{"compound": "clean, unfunctionalized surface of amorphous HfO2", "system": "reaction Ru(dmbd)(CO)3 → RuC9H10O3* (in which its C bonds to the surface's O; Ru(dmbd)(CO)3 = tricarbonyl(2,3-dimethylbutadiene)ruthenium), surface cell area 1.19 nm², p = 10 Pa", "method": "transition-state theory on HSE06-D3(BJ)//r2SCAN+rVV10", "remark": "r2SCAN+rVV10 missed its lab check on sticking probabilities; one patch of a glass that a learned potential made", "Arrhenius activation energy of the reaction from the adsorbed state at 250 °C [eV]": 0.69, "log10(k/s⁻¹) from the adsorbed state at 250 °C": 5.1, "log10 of the back-reaction rate constant in s⁻¹ at 250 °C": 4.5, "log10(r_fwd / s⁻¹) per site at 250 °C, reverse reaction neglected": 2.5}
{"compound": "bare Ru(0001)", "system": "reaction [C4H10O3Si]* + Ru(tmm)(CO)3 → [C4H10O3Si]Ru(tmm)(CO)2* + CO (Ru(tmm)(CO)3 = tricarbonyl(trimethylenemethane)ruthenium) at a full inhibitor layer of butyltrihydroxysilane (bound by Si(nBu)(OH)3 → SiC4H11O3* + ½ H2; 5.1 per nm²), less one molecule per cell,, 1.57 nm² cell", "method": "optB88-vdW//r2SCAN+rVV10", "remark": "not checked against measurements; the reference layer relaxed to a lower form", "apparent activation energy relative to the separated reactants [eV]": 1.75, "activation barrier from the adsorbed state [eV]": 2.45, "ΔE_rxn (separated reactants → adsorbed products) [eV]": 1.69, "E(separated products) − E(separated reactants) [eV]": 1.87}
{"compound": "amorphous SiO2 surface with an OH density of 4.1 nm⁻²", "system": "HfCl4 adsorbed on a full inhibitor layer of benzoic acid (bound by PhCOOH + OH* → C7H5O2* + H2O; 3.4 per nm²), surface cell area 1.45 nm²", "method": "transition-state theory on optB88-vdW//r2SCAN+rVV10", "remark": "not checked against measurements; one patch of a glass that a learned potential made; the slab has a lower form; with estimated vibrations", "E_a(molecular desorption, 250 °C) in the Arrhenius rate law [eV]": 1.05, "log10(k_des/s⁻¹) for molecular desorption at 150 °C": 5.4, "log10(k_des/s⁻¹) for molecular desorption at 250 °C": 7.8, "log10(k_des/s⁻¹) for molecular desorption at 350 °C": 9.5}
{"compound": "Cu(111) (clean surface)", "system": "reaction Hf(OiPr)4 → C12H27HfO4* + H* (by C-H scission; Hf(OiPr)4 = tetraisopropoxohafnium) at a full inhibitor layer of acetic acid (bound by AcOH → C2H3O2* + ½ H2; 6.7 per nm²), surface cell area 1.48 nm²", "method": "optB88-vdW//r2SCAN+rVV10", "remark": "not checked against measurements; a product has no bond to the surface, and might desorb; the inhibitors move aside, over an unknown barrier", "ΔE_rxn (separated reactants → adsorbed products) [eV]": 1.07}
{"compound": "Mo(110) (clean surface)", "system": "reaction [C7H15F3NSi]* + MoCl5 → Cl* + [C7H15F3NSi]MoCl4* at a full inhibitor layer of (dimethylamino)dimethyl(3,3,3-trifluoropropyl)silane (bound by SiMe2(C2H4CF3)(NMe2) → SiC7H15NF3* + ½ H2; 2.0 per nm²), surface cell area 1.54 nm², p = 10 Pa", "method": "transition-state theory on r2SCAN+rVV10", "remark": "not checked against measurements; from a constrained structure, not a true saddle; the adsorbed precursor is ionized, so this holds only at about one per cell; the top may be a constrained point on the way into the layer; with estimated vibrations", "Arrhenius activation energy of the reaction from the adsorbed state at 400 °C [eV]": 0.64, "log10 A (s⁻¹), reaction from the adsorbed state, 400 °C": 12.2, "log10(k/s⁻¹) from the adsorbed state at 400 °C": 7.4}
{"compound": "TiN(100) (clean surface)", "system": "reaction [C4H7O2]* + MoCl5 → Cl* + [C4H7O2]MoCl4* at a full inhibitor layer of butanoic acid (bound by nPrCOOH → C4H7O2* + ½ H2; 5.6 per nm²), surface cell area 1.78 nm²", "method": "r2SCAN+rVV10", "remark": "not checked against measurements; from a constrained structure, not a true saddle; the adsorbed precursor is ionized, so this holds only at about one per cell", "activation barrier from the adsorbed state [eV]": 3.50}
{"compound": "amorphous MoO3 with 4.1 OH per nm² (a model of molybdenum's native oxide)", "system": "reaction O-H* + MoCl5 → O-MoCl4* + HCl at a full inhibitor layer of (dimethylamino)trimethylsilane (bound by SiMe3(NMe2) + H* → SiC3H9* + C2H7N; 2.7 per nm²), less one molecule per cell,, 1.46 nm² cell, gas at 10 Pa", "method": "transition-state theory on HSE06-D3(BJ)//r2SCAN+rVV10", "remark": "not checked against measurements; from a constrained structure, not a true saddle; one patch of a glass that a learned potential made; the products lie above the transition state; with estimated vibrations", "Arrhenius activation energy of the reaction from the adsorbed state at 400 °C [eV]": 0.93, "log10(k/s⁻¹) from the adsorbed state at 400 °C": 6.3, "log10 of the reactive uptake coefficient at 400 °C": -2.8}
{"compound": "bare W(110)", "system": "tris(dimethylamino)silane adsorbed on a full inhibitor layer of aniline (bound by aniline → C6H6N* + ½ H2; 2.7 per nm²), 1.48 nm² cell", "method": "optB88-vdW//r2SCAN+rVV10", "remark": "not checked against measurements", "energy of molecular adsorption, with negative values meaning bound [eV]": -0.99}